{"formula": "zinc-blende ZnS", "sg": "F-43m", "case": "interstitial H, net spin 0 μB at charge +1 and 1 μB at charge 0", "xc": "DFT-HSE06", "remark": "a lower electronic state was found; one charge is never the lowest (negative U); one vibration describes it poorly; such barriers missed their lab check, and real ones can be far lower", "classical capture barrier from the configuration-coordinate curves (hole capture at charge 0) [eV]": 0.12}
{"formula": "fluorinated wurtzite ZnO(10-10) with 11.9 F per nm²", "case": "etch step *ZnF + *O + HF(g) + HF(g) → *ZnF-F + *O-H + HF(g), where F is shared with Zn and Zn (HF splitting its H-F bond over ZnF and O, with a second HF as the proton's relay), site Zn initially bonded to O (1.88 Å), O (1.93 Å), O (1.99 Å) and F (2.05 Å), 1.34 nm² cell", "xc": "r²SCAN+rVV10", "remark": "the surface is metastable, as it has a lower form", "zero-point correction to the co-adsorption energy of both molecules before reaction [eV]": 0.16, "zero-point correction to the reaction energy (from the separated reactants to the separated products) [eV]": 0.10}
{"formula": "clean GaAs(110) surface after uptake of 11.8 F atoms/nm²", "case": "A = 1.35 nm² per surface cell", "xc": "r²SCAN+rVV10", "remark": "a rebuilt layer, which a real surface needn't reach; this method missed its lab check on level shifts", "shift of the vacuum level from the unmodified surface (against the potential deep in the slab) [eV]": 1.74}
{"formula": "a-In–Ga–Zn–O with cation ratio In:Ga:Zn = 1:4:1", "case": "O atom (bonded to 1 In and 2 Ga; to 1 In and 3 Ga without the defect; 3.19 Å from the defect) at an O vacancy (charge 0; the missing O was bonded to 1 In, 1 Ga and 1 Zn; nearest metals Ga at 1.5 Å, In at 1.6 Å, Zn at 2.2 Å, Ga at 3.3 Å and Ga at 3.6 Å)", "xc": "DFT-r2SCAN", "remark": "such values missed their lab check; a learned potential made the glass", "quadrupole coupling C_Q of ¹⁷O [MHz]": 3.57, "field-gradient asymmetry η": 0.42}
{"formula": "antipolar Pbca phase of HfO₂ with Sc and Mo substituted on 12.5% and 6.25% of the cation sites, respectively", "case": "no applied stress, one SQS realization with cell contents Hf₂₆Sc₄Mo₂O₆₄", "xc": "HSE06 on r²SCAN+rVV10 geometries", "remark": "not checked against measurements", "highest filled level relative to the polar Pca21 phase's (aligned at the anions) [eV]": -0.10, "lowest empty level relative to the polar Pca21 phase's (aligned at the anions) [eV]": -0.10}
{"formula": "monoclinic zirconium oxide", "sg": "P2₁/c, No. 14", "case": "N–N complex (N(O)–N(O)), ground-state structure at each charge state q", "xc": "DFT-HSE06", "remark": "the spin is unsure; its two charges lie on unlike sites or axes; not checked against measurements", "transition level above valence band (+3/+2) [eV]": 2.31, "pressure coefficient of the transition level's height above the valence band (+3/+2) [meV/GPa]": -6, "pressure coefficient of the transition level's depth below the conduction band (+3/+2) [meV/GPa]": 2}
{"formula": "reaction SiH₂F(SiH₃) + H₂O₂ → H₂O + SiHF(OH)(SiH₃) in aqueous solution", "case": "1 molar in pure water, molecules treated as undissociated, explicit solvent omitted", "xc": "r²SCAN-D4/SMD//B3LYP-D4", "remark": "checked against only a few measurements", "Gibbs energy of reaction at 25 °C [kJ/mol]": -435.6}
{"formula": "adlayer of atomic Ni on Ni/Si-terminated NiSi(010) (axes b < a < c)", "case": "lateral cell area: 1.16 nm²", "xc": "optB88-vdW//rev-vdW-DF2", "remark": "not checked against measurements; the surface itself rearranges; at best metastable in rev-vdW-DF2; lies above a mixture of thinner and denser layers in rev-vdW-DF2", "mean formation energy per adsorbate (10.4 per nm², against Ni(s)) [eV]": -0.15}
{"formula": "the reaction PFO* → PF* + O* on Pt(111)", "xc": "optB88-vdW//rev-vdW-DF2", "remark": "not checked against measurements", "reaction energy (each species adsorbed separately) [eV]": 0.77}
{"formula": "amorphous Ga-Zn oxide (Ga:Zn = 1:5)", "case": "O atom (neighbours Zn at 2.01 Å (which has 4 O), Zn at 2.01 Å (4 O), Zn at 2.02 Å (4 O), Zn at 2.06 Å (4 O)), defect-free, quenched sample 4, 1 eV broadening, energy scale calibrated to ZnO's measured peak", "xc": "r²SCAN with half a core hole", "remark": "such values missed their lab check; a learned potential made the glass", "onset of the O K-edge absorption (where the cross-section reaches 0.25 Mb) [eV]": 531.97, "centroid of the O K-edge absorption (over 528 to 548 eV) [eV]": 538.49, "peak energy of the O K-edge absorption (1st of 4 peaks) [eV]": 534.7, "peak energy of the O K-edge absorption (2nd of 4 peaks) [eV]": 537.3, "peak energy of the O K-edge absorption (3rd of 4 peaks) [eV]": 543.9, "peak energy of the O K-edge absorption (4th of 4 peaks) [eV]": 546.9}
{"formula": "C₃≡Si• centre near the nitrided SiO₂/4H-SiC interfaces on the polar faces", "case": "0.7 Å into the 4H-SiC from interface 1, the Si face, (0001), of 4H-SiC against nitrided SiO2, total charge -1, reaction: Si-H + H in a bond of the channel → bare Si + H2", "xc": "DFT-HSE06", "remark": "one path at one site in one model; the bonds that change differ from those named; only one step of a longer route, starting from an intermediate; this method missed its lab check", "forward barrier [eV]": 1.50, "reverse barrier [eV]": 0.74, "reaction energy (final less initial state) [eV]": 0.76}
{"formula": "w-GaN:Cr with Cr at 16.7% of cation sites", "case": "no applied stress, one SQS realization with cell contents Ga₄₀Cr₈N₄₈", "xc": "DFT-r2SCAN", "remark": "not checked against measurements", "lattice constant a [Å]": 3.201, "lattice constant c [Å]": 5.157}
{"formula": "monoclinic Hf₀.₅Zr₀.₅O₂:Se (P21/c, Se on 1.56% of anion sites)", "case": "no applied stress, one SQS realization with cell contents Hf₁₆Zr₁₆O₆₃Se", "xc": "DFT-PBEsol", "remark": "not checked against measurements", "mean optical permittivity": 5.32}
{"formula": "reaction HfCp2N* → HfCpN* + (Cp)* on Hf/N-terminated HfN(100)", "xc": "harmonic transition-state theory on RPBE//rev-vdW-DF2", "remark": "an adsorbate's ring lies on the surface, and has nearly left its metal", "log10 of the forward rate constant in s⁻¹ (200 °C)": 10.2, "log10 of the forward rate constant in s⁻¹ (300 °C)": 10.7, "log10 of the forward rate constant in s⁻¹ (400 °C)": 11.1}
{"formula": "Ge–Si bond cleavage in GeH₂(SiH₃)-SiH₃ (a cluster model of SiGe) by F⁻ in aqueous solution", "case": "explicit solvation by 2 extra waters, 1 molar etchant, direct channel, not via an adduct", "xc": "ωB97M-V/SMD//B3LYP-D4", "remark": "this method missed its lab check; ωB97M-V's barriers for Ge and SiGe are far above those from measured etch rates", "Gibbs energy barrier at 25 °C (largest rise from the reactants or any minimum reached first) [kJ/mol]": 152.9, "log10 of the Eyring rate per bond in s⁻¹ (25 °C, 1 mol/L of etchant)": -14.0, "log10 of the second-order Eyring rate constant per bond in L mol⁻¹ s⁻¹ (25 °C, dilute limit)": -14.0}
{"formula": "conversion of adsorbed Si₃H₈ and adsorbed fluorine into adsorbed SiH₃SiH₂SiH₂ and adsorbed HF on Si/Ti-terminated Ti₅Si₃(0001)", "xc": "RPBE//rev-vdW-DF2", "remark": "the program warned about an electronic state; a much lower path may exist; only an estimate, as no saddle converged", "activation barrier from the separately adsorbed reactants [eV]": 2.37}